- normal Ge–Ge bond carrying an added N atom close to the Ge(001)/GeO₂ interface, at a depth of 1.1 Å in the Ge from interface 1: HSE06 (remark: one site in one model; shallow levels aren't counted; the defect moves or rebonds away from this site; a nearby site is lower; a lower state of another sort isn't counted; includes a wider rearrangement of the stack) stable charge with the Fermi level at the VBM of Ge 1 e, stable charge with the Fermi level at the CBM of Ge -1 e
- a Si vacancy near the interface of pseudomorphic Ge on Si(001), 7.5 Å into the Si from interface 1, at a site bonded to 4 Si: HISS (remark: one site in one model; shallow levels aren't counted) stable charge with the Fermi level at the VBM of Ge -1 e, stable charge with the Fermi level at the CBM of Ge -2 e